Formula & Symmetry & Theory & Remark & Result \\
\hline
cubic Mg4Se3S & Pm-3m & hybrid DFT (HSE06) & - & calculated band gap 2.80 eV \\
tetragonal Np(BH4)4 & P4_2/nmc & hybrid DFT (HSE06) & - & calculated least direct gap 3.86 eV \\
orthorhombic Cs2Nb4O11 & Imma & DFT (r2SCAN) & - & mean Bader charge (Cs) 0.91 e; mean Bader charge (Nb) 2.86 e; mean Bader charge (O) -1.21 e \\
monoclinic Sr6CuRu2O12 & C2/m & DFT (r2SCAN) & - & shear modulus 51.0 GPa; Young's modulus 135 GPa; Poisson ratio 0.32; density 5.64 g/cm³; hydrostatic bulk modulus 124 GPa; universal anisotropy index 1.1 \\
tetragonal Sr2Zn3In4Sn & P-4m2 & DFT (r2SCAN) & - & width of hyperbolic range 0.00 eV; mean interband ε2 from 800 to 2500 nm 26 \\
hexagonal europium hydroxide & - & hybrid DFT (HSE06) & - & calculated band gap 3.29 eV \\
hexagonal Nb4GeB2As & P-6m2 & DFT (r2SCAN) & - & plasma frequency 3.63 eV; rms Fermi velocity 4.48 ×10⁵ m/s; resistivity times mean free path 18.5 ×10⁻¹⁶ Ω m²; lowest plasma frequency 2.71 eV; highest plasma frequency 4.97 eV; resistivity times mean free path along best axis 11.0 ×10⁻¹⁶ Ω m² \\
monoclinic NaMo2O2(PO4)(P2O7) & P2_1/c & r2SCAN+U & - & elastic constant (C46) 3.0 GPa \\
tetragonal PaUS4 & I4_1/amd & DFT (r2SCAN) & - & net moment 0.50 μB per atom \\
tetragonal Ti2Ni2Sn & P4_2/mnm & DFT (r2SCAN) & - & states at the Fermi level 0.46 per eV per atom \\
tetragonal Sr2Au5Al & I4mm & DFT (r2SCAN) & elastically unstable & density 9.88 g/cm³ \\
orthorhombic CaNi2Al4 & Pnma & DFT (r2SCAN) & - & energy of formation -0.42 eV per atom \\
orthorhombic HfZrSi2 & Pmc2_1 & DFT (r2SCAN) & - & interband ε2 (3 eV) 14; interband ε2 (5 eV) 12 \\
Ge2N3H & Cmc21 & DFT (r2SCAN) & - & mean electron mass 0.31 electron masses \\
monoclinic Ba2BiTe4 & C2/m & r2SCAN+rVV10 & elastically unstable & density 6.36 g/cm³ \\
monoclinic Rb2Li2SnO4 & C2/m & DFT (r2SCAN) & - & electron density of states mass 0.42 m_e; effective density of conduction states at 300 K 6.8e+18 per cm³; distance to the next conduction band 2.51 eV; hole mass 2.6 m_e; hole density of states mass 2.7 m_e; effective density of valence states at 300 K 1.1e+20 per cm³ \\
monoclinic Cs2Ag2Ni(SCN)6·2H2O & P2_1/c & r2SCAN+rVV10 & - & quadrupole coupling size (O) 7.92 MHz; highest NQR line (O) 2.17 MHz \\
tetragonal Mg2Zr2Ag & I4/mmm & DFT (r2SCAN) & - & electrons outside the atoms per formula unit 0.14 \\
apatite-type Ba5Os3O15Cl & - & r2SCAN shifted to the HSE06 gap & - & calculated onset above band gap 0.15 eV; onset of direct absorption at 10 per μm 4.44 eV; direct absorption at 589 nm 0.00 per μm; efficiency of an ideal solar cell 0.5 μm thick by direct absorption 9.0 % \\
cubic ScRu3C & Pm-3m & DFT (r2SCAN) & metallic, and in good metals electrons carry most of the heat & electronic thermal conductivity by Wiedemann Franz at 300 K 52 W/(m K); bulk over shear modulus 1.67; longitudinal sound speed 7.13 km/s; transverse sound speed 4.11 km/s; mean sound speed 4.56 km/s; Debye temperature 573 K; minimum lattice thermal conductivity 1.5 W/(m K) \\
trigonal Ca3TeSe2 & P-3m1 & r2SCAN+rVV10 & - & electron density of states mass 1.0 m_e; effective density of conduction states at 300 K 2.5e+19 per cm³; distance to the next conduction band 1.51 eV; hole mass 0.74 m_e; hole density of states mass 1.2 m_e; effective density of valence states at 300 K 3.4e+19 per cm³ \\
orthorhombic La3Pd4Si4 & Immm & DFT (r2SCAN) & - & plasma frequency 3.47 eV; rms Fermi velocity 3.70 ×10⁵ m/s; resistivity times mean free path 17.0 ×10⁻¹⁶ Ω m²; lowest plasma frequency 2.70 eV; highest plasma frequency 3.96 eV; resistivity times mean free path along best axis 12.9 ×10⁻¹⁶ Ω m² \\
La2MnPt7P3 & I-4m2 & DFT (r2SCAN) & - & states at the Fermi level per eV per atom of its element (La 5d) 0.37; states at the Fermi level per eV per atom of its element (La 4f) 0.044; states at the Fermi level per eV per atom of its element (Mn 3d) 0.069; states at the Fermi level per eV per atom of its element (Pt 5d) 0.38; states at the Fermi level per eV per atom of its element (P 3p) 0.28 \\
hexagonal LaZnGa4 & P6/mmm & DFT (r2SCAN) & - & width of hyperbolic range 0.00 eV; mean interband ε2 from 800 to 2500 nm 71 \\